Calculations on Cl_Se (6-fold site) in Bi8Se3 (space group C2/m, No. 12) (site fraction 1/9) with r²SCAN+D3(BJ) (remark: doubtful) yield an energy of substitution of -0.2 eV.
With WC, we obtain for As_Te in Mg2CdHgTe4 (space group I-4, No. 82) (site fraction 1/16) (remark: doubtful: it includes the strain energy of another functional's geometry) an energy of substitution of 1.5 eV.
Calculations on I substituting for Te in SnTe2 (space group Pa-3) (1 in 16) with LDA (remark: doubtful: it includes the strain energy of another functional's geometry) yield an energy of substitution of -1.0 eV.
With vdW-DF2, we obtain for Ti substituting for Zr in ZrTe3 (space group P21/m) (1 in 8) an energy of substitution of 1.0 eV.
Calculations on As_Se (next to 1 Cu and 2 Sb) in BaCu2Sb2Se6 (space group P-1, No. 2) (site fraction 1/18) with PBEsol yield an energy of substitution of 1.2 eV.
Calculations on Bi substituting for Ge in Sc3GeS2 (space group P-3m1) (1 in 4) with LDA (remark: doubtful: it includes the strain energy of another functional's geometry) yield an energy of substitution of 0.6 eV.
Calculations on Sn_Co (6-fold site) in Hf4Co7Ge6 (space group Im-3m, No. 229) (site fraction 1/14) with PBEsol yield an energy of substitution of 4.0 eV.
Calculations on Sb_Ta (site 1 of 2) in Ta3PbS6 (space group P63/mcm, No. 193) (site fraction 1/12) with r²SCAN+rVV10+SOC yield an energy of substitution of 5.0 eV.
With PBEsol, we obtain for Pb_In in TiAl3-type Pd3In (space group I4/mmm, No. 139) (site fraction 1/8) an energy of substitution of 0.7 eV.
Calculations on Ir substituting for Ru (site 1 of 2) in RuCu3O6 (space group R-3) (1 in 4) with PBEsol (remark: doubtful) yield an energy of substitution of 0.7 eV.
With r2SCAN, we obtain for O_Cl (2-fold site) in potassium manganese chloride (KMnCl3) (space group I4/mcm, No. 140) (site fraction 1/24) an energy of substitution of 1.1 eV.
Calculations on F_O (site 2 of 6) in LaTiNbO6 (space group C2, No. 5) (site fraction 1/24) with SOGGA (remark: doubtful: it includes the strain energy of another functional's geometry) yield an energy of substitution of 0.4 eV.
Calculations on C substituting for N (next to 1 Nb, 1 Ta and 4 Ti) in Ti2TaNbN4 (space group I4/mmm) (1 in 20) with HSE06 yield an energy of substitution of 0.8 eV.
Calculations on As_Se (next to 4 Cu) in Cu4TeSe5 (space group Pmmn, No. 59) (site fraction 1/20) with PBEsol yield an energy of substitution of 0.7 eV.
With PBEsol, we obtain for Al_In in Ba2AuInO4 (space group P4/mmm, No. 123) (site fraction 1/4) an energy of substitution of -3.8 eV.
Calculations on Hf substituting for Ca in Ca2In8Sn (space group Cmmm) (1 in 6) with HSE06 yield an energy of substitution of 1.1 eV.
With r2SCAN, we obtain for Se substituting for Cu in 3R β-CuCNS (space group R3m) (1 in 16) an energy of substitution of 2.6 eV.
With r²SCAN+D3(BJ), we obtain for Ga_Sn in Hf3Sn2S2Se8 (space group P-3m1, No. 164) (site fraction 1/6) an energy of substitution of 0.7 eV.
With r2SCAN, we obtain for Co substituting for Mn in Mn2B (space group I4/mcm) (1 in 16) (remark: doubtful: it includes the strain energy of another functional's geometry) an energy of substitution of -1.8 eV.
With SevenNet-l3i5 (machine-learned potential), we obtain for Sn substituting for Ta in alpha-Ta2C (space group P-3m1) (1 in 18) an energy of substitution of 2.6 eV.
With PET-OMat-S (machine-learned potential), we obtain for Ti substituting for Mn in MnB (space group I41/amd) (1 in 16) an energy of substitution of -0.6 eV.
With MACE-MPA-0 (machine-learned potential), we obtain for Se_P (site 2 of 2) in Sr8AuP5 (space group I-4, No. 82) (site fraction 1/10) an energy of substitution of -1.7 eV.
Calculations on Cd substituting for Cu (site 2 of 2) in Rb2Cu2TiTe4 (space group C222) (1 in 8) with PBEsol yield an energy of substitution of 0.6 eV.
With r²SCAN+D3(BJ)+SOC, we obtain for In_Bi in Pt2BiTe3 (space group P-3m1, No. 164) (site fraction 1/6) (remark: doubtful: it includes the strain energy of another functional's geometry) an energy of substitution of -0.4 eV.
With HSE06, we obtain for Al_Si (site 2 of 3) in SrSi6 (space group Cmcm, No. 63) (site fraction 1/36) (remark: doubtful: it includes the strain energy of another functional's geometry) an energy of substitution of -0.3 eV.
With LDA, we obtain for W_Sb in lithium thioantimonate (Li3SbS4) (space group I-42m, No. 121) (site fraction 1/8) (remark: doubtful: it includes the strain energy of another functional's geometry) an energy of substitution of -0.1 eV.
With PET-OMat-S+D3(BJ) (machine-learned potential), we obtain for In_Ti (site 2 of 2) in Sr2Ti3O8 (space group C2/m, No. 12) (site fraction 1/6) an energy of substitution of 6.4 eV.
Calculations on Ru_Cr in A15 Cr3Ir (site fraction 1/24) with HSE06 yield an energy of substitution of -1.3 eV.
With PBEsol, we obtain for Nb_Ru in Ru2Al3 (space group I4/mmm, No. 139) (site fraction 1/10) an energy of substitution of 1.6 eV.
With r²SCAN+SOC, we obtain for Cd_Zn in BaSr2Zn (space group C2/m, No. 12) (site fraction 1/8) (remark: doubtful: it includes the strain energy of another functional's geometry) an energy of substitution of -0.3 eV.
With r2SCAN, we obtain for Rh_Ir in UIr3B2 (space group P6/mmm, No. 191) (site fraction 1/18) (remark: doubtful: it includes the strain energy of another functional's geometry) an energy of substitution of -0.1 eV.
With r2SCAN, we obtain for I_Br (site 1 of 2) in KSr2InBr6 (space group R3, No. 146) (site fraction 1/18) an energy of substitution of 0.6 eV.